Computed values

Task: estimate the r2SCAN+SOC result for Ag<sub>2</sub>Cu<sub>6</sub>Rh (Imm2, no. 44).
Answer: N(E) within ~0.4 eV of E<sub>F</sub> 0.432 states/eV per atom

Task: estimate the HSE result for O on the C site (O<sub>C</sub>) (next to 6 W) in W<sub>3</sub>Ti<sub>2</sub>C<sub>2</sub>N<sub>3</sub> (P3m1, no. 156) (1 in every 8 substituted).
Answer: N(E) within ~0.4 eV of E<sub>F</sub> 0.260 states/eV per atom, spin polarization near the Fermi level -19.94 %, net spin magnetisation per cell 6.35 μ_B and largest on-site spin moment 0.595 μ_B